Calculations on TlCeS2Cl (P21/m) with r2SCAN+rVV10 yield a formation energy of -1.63 eV/atom.

With r2SCAN+rVV10, we obtain for C4H14B5NO11 (#2) a formation energy of -1.28 eV/atom.

Calculations on LaCoRuSi2 (#119) with r²SCAN yield a formation energy of -0.79 eV/atom.

With r²SCAN, we obtain for SrNiRh (#74) a formation energy of -0.14 eV/atom.

With r²SCAN, we obtain for KLiPu2S4 (#63) a formation energy of -1.95 eV/atom.

With r²SCAN, we obtain for Ni6AuZnN2 (#225) a formation energy of -0.10 eV/atom.

With r²SCAN, we obtain for CaSn5 (#71) a formation energy of -0.18 eV/atom.

With r²SCAN, we obtain for BaScSe2F (#123) a formation energy of -2.77 eV/atom.

With r²SCAN, we obtain for FrRb2F3 (#71) a formation energy of -2.82 eV/atom.

Calculations on KPbBiSe3 (P21/m) with r2SCAN+rVV10 yield a formation energy of -0.83 eV/atom.

With r²SCAN, we obtain for KAgRe2O8 (#12) a formation energy of -1.69 eV/atom.

Calculations on BaAuCrTe3 (#11) with r2SCAN+rVV10 yield a formation energy of -0.85 eV/atom.

Calculations on MgTa5Ru6 (Immm) with r²SCAN yield a formation energy of -0.43 eV/atom.

With r²SCAN, we obtain for KLi3SiS4 (P-1) a formation energy of -1.37 eV/atom.

With r²SCAN, we obtain for SrCaY2In4 (#166) a formation energy of -0.54 eV/atom.

With r2SCAN+rVV10, we obtain for Co3IrTe8 (#12) a formation energy of -0.20 eV/atom.